Crystal  Symmetry  System  observed  Theory  Remark  Result
trigonal Cd₂SeTe  P3m1, no. 156  (112̄0) surface plane, film thickness 8.9 Å  -  PBE0@PBE  -  EA 3.49 eV
cubic perovskite strontium metasilicate  -  neutral Si-site vacancy, 40 atoms per supercell  -  r2SCAN+rVV10  doubtful: the moment doesn't fit the electron count, so bands are partly filled on this k-mesh  theoretical widest gap in the density of states around EF 5.106 eV; theoretical energy separation between the highest filled and lowest empty states 0.000 eV
tetragonal intermetallic La₂Ni₂In  P4/mbm, no. 127  (100) surface plane, film thickness 11.3 Å  -  DFT (LDA)  -  WF 2.90 eV
trigonal Zn₆Sr₃As₂PSb₃  P31m, no. 157  -  -  PET-OMAD-S (machine-learned potential)  -  polycrystalline transverse sound velocity 1.932 km s⁻¹; elastic Debye temperature θD 224.4 K
InAl3  P63/mmc  -  -  PET-OMAD-S (machine-learned potential)  -  atomic volume 18.7 Å^3/atom
trigonal WCs₄SeO₆  P3, no. 143  neutral Cs-site vacancy (site 1 of 4), 36-atom supercell, referenced to the pure elements  -  DFT (LDA)  -  E_form 3.56 eV
CdTe (cadmium telluride)  -  In replacing Cd, site fraction 1/16  undoped CdTe (F-43m): band gap 1.45 eV (298 K)  DFT-PBE  -  theoretical widest gap in the density of states around EF 0.459 eV; theoretical energy separation between the highest filled and lowest empty states 0.000 eV
monoclinic Al₂PAs  Cm, no. 8  -  -  DFT-PBEsol  -  cell length a 6.822 Å; b-axis lattice constant 3.939 Å; c lattice constant 6.824 Å; mass density 3.071 g cm⁻³; average nearest-neighbor distance 2.392 Å; average nearest-neighbor distance around Al (CN = 4) 2.413 Å
orthorhombic intermetallic FePtNi₂  Pmmm, no. 47  (110) surface plane, film thickness 4.2 Å  -  DFT-PBEsol  -  DOS within ~0.2 eV of EF 1.046 states/eV per atom; DOS spin polarization near EF -56.66 %; highest spin magnetic moment among all atomic sites 2.970 μ_B
orthorhombic ZrTiO₄ (zirconium titanate)  Pmma, no. 51  (100) surface plane, film thickness 3.9 Å  -  DFT-PBEsol  -  EA 4.24 eV
monoclinic intermetallic Ni₂Al₅  C2/m, no. 12  (110) surface plane, film thickness 10.6 Å  -  PET-OMat-S (machine-learned potential)  -  surface formation energy 1.27 J/m²
cubic Laves phase Al₂Ca  -  neutral Al antisite on the Ca site, 24-atom simulation cell, Al-rich chemical potentials  -  PBEsol+D3(BJ)  doubtful: it includes the strain energy of another functional's geometry  E_form 0.96 eV
orthorhombic Pb₂Cs₂Cl₃I₂Br  Pmmm, no. 47  -  -  hybrid DFT (HSE06)  doubtful: it includes the strain energy of another functional's geometry  energy relative to the composition-weighted average of Cs₂Pb₂Cl₃Br₃ and Cs₂Pb₂Cl₃I₃ in their Pmmm forms 3.744 meV atom⁻¹
β-Si3N4  P63/m  (0001) surface, 5.8 Å film  Si3N4 (amorphous): electron affinity 2 eV  hybrid DFT (HSE06)  -  EA 3.43 eV
trigonal Mg₂CdZn₃O₆ (magnesium cadmium zinc oxide)  P31m, no. 157  -  -  SevenNet-0 (machine-learned potential)  -  polycrystalline transverse sound velocity 2.807 km s⁻¹; elastic Debye temperature θD 399.8 K
trigonal Ge₅Si  P3m1, no. 156  neutral Si-site vacancy, 24 atoms per supercell  -  GFN1-xTB (tight binding)  -  theoretical energy separation between the highest filled and lowest empty states 0.000 eV
orthorhombic HfSnS₄ (hafnium tin sulfide)  Imma, no. 74  -  -  DFT-PBEsol  -  ΔEf -0.95 eV atom⁻¹
tetragonal B₂SbP  P4̄m2, no. 115  -  -  PET-MAD-S 1.6+D3(BJ) (machine-learned potential)  -  atomic volume 14.4 Å^3/atom
orthorhombic TaV₂NbO₁₀ (tantalum vanadium niobium oxide)  Amm2, no. 38  -  -  RPBE  -  theoretical VBM–CBM gap 1.58 eV
orthorhombic Sn₃GeO₈  Immm, no. 71  neutral Sn-site vacancy (site 2 of 2), 24 atoms per supercell  -  DFT (LDA)  -  net magnetic moment of the simulation cell (spin only) 3.926 μ_B; highest spin magnetic moment among all atomic sites 0.534 μ_B
Mo4TeSeS6  -  sheet  -  GFN1-xTB (tight binding)  -  theoretical VBM–CBM gap 1.31 eV
trigonal Cd₂SSe  P3m1, no. 156  -  -  DFT-PBEsol  -  theoretical widest gap in the density of states around EF 0.620 eV; theoretical energy separation between the highest filled and lowest empty states 0.620 eV
trigonal K₂GeF₆ (potassium fluorogermanate)  P3̄, no. 147  neutral native F interstitial, 27-atom supercell, referenced to the pure elements  -  DFT (LDA)  doubtful: it includes the strain energy of another functional's geometry  E_form 0.74 eV
rhombohedral KYF₄ (potassium yttrium tetrafluoride)  R3̄m, no. 166  (112̄0) surface plane, film thickness 8.1 Å  -  SevenNet-l3i5 (machine-learned potential)  -  surface formation energy 0.38 J/m²